r²SCAN+rVV10 gives TDMA-Sn on a bare Pd(111) slab (coverage 0.95 × 10¹⁴ cm⁻², molecular state) (remark: partly dissociated, with a bond stretched by over 18%) a shortest bond from adsorbate Sn to surface Pd of 2.66 Å, a shortest bond from adsorbate N to surface Pd of 2.07 Å, a largest change in Sn-N bond length on adsorption of 0.393 Å and a largest change in C-H bond length on adsorption of 0.013 Å.